DFT results

At the HSE06 level, the oxygen vacancy with added NH near the interface of monoclinic HfO<sub>2</sub>(001) on amorphous SiO<sub>2</sub> (located in the monoclinic-phase HfO<sub>2</sub>, 0.7 Å off interface #1) (remark: one site in one model) shows a total spin magnetisation in charge state +1 of 1 μB and a maximum Hirshfeld spin moment on a single atom (N), charge state +1 of 0.72 μB.
At the HSE06 level, an As vacancy with added H near the interface of pseudomorphic In0.5Ga0.5As on InP(001) (0.8 Å into the In0.5Ga0.5As from interface 1) (remark: one site in one model; its depth differs with its charge) shows a total spin magnetisation in charge state +2 of 0.00 μB, a H–In bond length, the shortest bond of the H atom, in charge state +2 of 2.041 angstrom and an atomic charge of H in the intrinsic atomic orbital basis, charge state +2 of -0.17 e.
According to HSE06, a regular Si–Si bond with an extra N near the interface of SiO<sub>2</sub> on Si<sub>0.75</sub>Ge<sub>0.25</sub>(001) strained to the silicon lattice (Si<sub>0.75</sub>Ge<sub>0.25</sub> side of interface 1, d = 1.6 Å) (remark: one site in one model; the defect moves or rebonds away from this site) has a total spin magnetisation in charge state +1 of 0.00 μB, a N–Si bond length, the shortest bond of the N atom, in charge state +1 of 1.680 angstrom and an atomic charge of N in the intrinsic atomic orbital basis, charge state +1 of -1.10 e.
According to HSE06, interstitial C near the interface of nitrided SiO2 on the polar faces of 4H-SiC (1.2 Å into the amorphous SiO2 from interface 1, the Si face, (0001), of 4H-SiC against nitrided SiO2, bonded to 1 C + 1 H at charge +2, bonded to 1 C + 1 H + 2 Si at charge -2) (remark: one site in one model; the defect moves or rebonds away from this site) has a total spin magnetisation in charge state +1 of 1 μB, a C–H bond length, the shortest bond of the C atom, in charge state +1 of 1.088 angstrom, an atomic charge of C in the intrinsic atomic orbital basis, charge state +1 of -0.41 e and a maximum Hirshfeld spin moment on a single atom (C), charge state +1 of 0.65 μB.
According to HSE06, Al-site Zn near the a-Al<sub>2</sub>O<sub>3</sub>/a-InGa<sub>3</sub>Zn<sub>2</sub>O<sub>8</sub> interface (within a-Al<sub>2</sub>O<sub>3</sub>, 4.8 Å beyond interface 2, first shell of 5 O) (remark: one site in one model) has a total spin magnetisation in charge state -1 of 0.00 μB, a Zn–O bond length, the shortest bond of the Zn atom, in charge state -1 of 1.931 angstrom and an atomic charge of Zn in the intrinsic atomic orbital basis, charge state -1 of 1.56 e.
According to HSE06, interstitial H near the interface of Al2O3 on cation-terminated In0.5Ga0.5As(001) (0.4 Å into the amorphous Al2O3 from interface 1, the upper cation-terminated (001) face of In0.5Ga0.5As against Al2O3, bonded to 1 O at charge +1, bonded to 1 In at charge -1) (remark: one site in one model; the H stays a proton, with its electrons on the stack's own atoms; a charge may be bound only by the small cell) has a total spin magnetisation in charge state 0 of 1 μB, a H–O bond length, the shortest bond of the H atom, in charge state 0 of 0.970 angstrom, an atomic charge of H in the intrinsic atomic orbital basis, charge state 0 of 0.38 e and a maximum Hirshfeld spin moment on a single atom (In), charge state 0 of 0.29 μB.
At the HSE06 level, a Ga vacancy with added H near the interface of SiO<sub>2</sub> on the polar faces of GaN (d = 3.3 Å into GaN, interface 1: Ga-polar GaN(0001)/SiO<sub>2</sub>) (remark: one site in one model; the defect moves or rebonds away from this site) shows a total spin magnetisation in charge state +3 of 1 μB, a H–N bond length, the shortest bond of the H atom, in charge state +3 of 1.029 angstrom, an atomic charge of H in the intrinsic atomic orbital basis, charge state +3 of 0.29 e and a maximum Hirshfeld spin moment on a single atom (N), charge state +3 of 0.51 μB.
According to HSE06, a (V_O + 2H) defect near the interface of orthorhombic Hf<sub>0.5</sub>Zr<sub>0.5</sub>O<sub>2</sub>(100) on an amorphous SiO<sub>2</sub> layer (orthorhombic Hf<sub>0.5</sub>Zr<sub>0.5</sub>O<sub>2</sub> side, distance to interface 1 = 3.0 Å) (remark: one site in one model) has a total spin magnetisation in charge state +2 of 0.00 μB.
At the HSE06 level, a Si dangling bond (backed by two Si and one O) with B in place of the Si near the interface of HfSiO4 on Si(001) (0.6 Å into the Si from interface 2, the lower (001) face of Si against HfSiO4) (remark: one site in one model) shows a total spin magnetisation in charge state 0 of 0.00 μB, a B–O bond length, the shortest bond of the B atom, in charge state 0 of 1.347 angstrom and an atomic charge of B in the intrinsic atomic orbital basis, charge state 0 of 0.02 e.
At the HSE06 level, In vacancy with 2 added H atoms near the amorphous HfO<sub>2</sub>/amorphous In<sub>2</sub>O<sub>3</sub> interface (in the amorphous In<sub>2</sub>O<sub>3</sub>, 3.0 Å away from interface 1) (remark: one site in one model; a broken-symmetry spin state) shows a total spin magnetisation in charge state +4 of 1 μB and a maximum Hirshfeld spin moment on a single atom (O), charge state +4 of 0.95 μB.
According to HSE06, O vacancy with 2 added F atoms near the amorphous SiO<sub>2</sub>/amorphous InGaZnO<sub>4</sub> interface (in the amorphous InGaZnO<sub>4</sub>, 6.3 Å away from interface 2) (remark: one site in one model; its depth differs with its charge) has a total spin magnetisation in charge state 0 of 0.00 μB.
According to HSE06, Cl_i near the SiO<sub>2</sub>/Si<sub>3</sub>N<sub>4</sub> interface (amorphous SiO<sub>2</sub> layer, 2.5 Å away from interface 2, bonded to 1 nitrogen when the charge is +1 and to 1 silicon when it is -1) (remark: one site in one model; its depth differs with its charge) has a total spin magnetisation in charge state +1 of 0.00 μB, a Cl–N bond length, the shortest bond of the Cl atom, in charge state +1 of 1.773 angstrom and an atomic charge of Cl in the intrinsic atomic orbital basis, charge state +1 of 0.21 e.